VSnSSe$_{3}$ in Cm, No. 8, 2D sheet, number of layers: 1 by DFT-PBE => net magnetization 0.14 μ_B/atom
Ti$_{5}$Te$_{2}$Se$_{2}$ in C2/m, No. 12 by PET-OMat-S (machine-learned potential) => bulk modulus B 67 GPa
InGaSeS, 2D sheet by PBEsol+D3 => electron band mass 0.20 m0
SnSi$_{3}$ in P2$_{1}$/m, No. 11 by MACE-MPA-0 (machine-learned potential) => ΔH$_{f}$ 0.12 eV/atom
NiCuAl in I4mm, No. 107, (100) surface, t$_{film}$ = 4.4 Å by DFT (LDA) (remark: doubtful: it includes the strain energy of another functional's geometry) => E$_{surf}$ 2.35 J m⁻²
Fe$_{2}$NiO$_{3}$, (001) thin film, ≈13 Å thick, Fe → Co substitution at the outermost Fe sites by DFT-PBE (remark: doubtful) => electronic density of states near the Fermi level (within about 0.2 eV) 0.753 states/eV per atom
Ge$_{2}$SbGaTe$_{5}$ in P3m1, No. 156 by DFT-PBE => electronic density of states near the Fermi level (within about 0.4 eV) 0.325 states/eV per atom
GeSiO$_{4}$ in C222$_{1}$, No. 20 by DFT-PBEsol => unit cell dimension a 7.075 Å, lattice parameter b 7.080 Å, c-axis lattice parameter 7.013 Å
MoPt$_{2}$Si$_{3}$ in Pmc2$_{1}$, No. 26, neutral $\mathrm{Va_{Mo}}$ center, 24-atom host supercell by DFT (r2SCAN) => avg. 1NN radial relaxation around the defect (+ outward, − inward) -0.075 Å, largest displacement of a host atom 0.145 Å
W$_{2}$MoSi$_{3}$Ge$_{3}$ in C2, No. 5 by HSEsol => theoretical band-gap energy 0.26 eV
SnGe2 in P3m1 by PET-OMat-S (machine-learned potential) => ΔH$_{f}$ 0.04 eV/atom
In$_{2}$Al$_{3}$P$_{4}$As in Imm2, No. 44 by DFT-PBEsol (remark: without LO-TO splitting) => ω$_{max}$(Γ) 434 cm^-1